First-principles data

r²SCAN+U predicts that FeLiO8Se2 (space group C2/m, No. 12) has an electron effective mass of 9.60 m_e.
r2SCAN predicts that La2Ga2Al5 (space group P4/mmm) has an unscreened free-electron (Drude) plasma energy of 3.97 eV, a minimum unscreened plasma energy over polarizations of 3.24 eV, a lowest plasmon frequency of 13.85 eV, a solar absorptance at zero transmittance of 36 %, a daylight transmittance of a 10 nm film of 10 % and a hyperbolic bandwidth of 0.00 eV.